Compound & Symmetry & Functional & Lowest optical phonon at the zone centre (negative if imaginary) [cm⁻¹] \\
\hline
MoNiSi & F$\bar{4}$3m, cubic & MACE-MPA-0 (machine-learned potential) & 173.4 \\
BaSi2 & P6/mmm & SevenNet-0 (machine-learned potential) & -31.86 \\